Computed values

A surface Ru atom (bonded to 9 Ru, and to Cl and W of the adsorbate; 0.1 Å above the adsorbate-free surface's top heavy atom) beside reacted WOCl4 (split into Cl3OW (on Ru) and Cl (on Ru)) on adsorbate-free Ru (0001) facet (adsorbate coverage of 0.99 per nm²) was studied in r2SCAN+rVV10 (remark: other products may be lower), where its shortest bond length Ru-Ru equals 2.66 Å, its longest bond length Ru-Ru equals 2.78 Å, its bond length Ru-Cl (to the adsorbate) equals 2.42 Å and its bond length Ru-W (to the adsorbate) equals 2.79 Å.